DFT results

C (Fd3̄m, no. 227), substitutional Si dopant, neutral, defect concentration 1 × 10²⁰ cm⁻³; r2SCAN + T-matrix and Boltzmann transport (remark: this method missed its lab check); mean phonon-defect scattering rate from the mass change alone (4 THz): 0.083 ns⁻¹; mean phonon-defect scattering rate from the mass change alone (6 THz): 0.49 ns⁻¹; mean phonon-defect scattering rate from the mass change alone (8 THz): 1.9 ns⁻¹; mean phonon-defect scattering rate from the mass change alone (12 THz): 22 ns⁻¹; mean phonon-defect scattering rate from the mass change alone (16 THz): 110 ns⁻¹; mean phonon-defect scattering rate from the mass change alone (24 THz): 58 ns⁻¹